Calculated properties

Crystal  Case  Method  Result
gaseous WF5(OtBu)  name: (tert-butoxo)pentafluorotungsten  ωB97X-D3(BJ)  zero-point energy 3.788 eV
gaseous Zr(OMe)⁻  triplet, anion of: methoxozirconium  ωB97X-D3(BJ)  zero-point energy 1.093 eV; lowest harmonic wavenumber 51 cm-1; highest harmonic wavenumber 3021 cm-1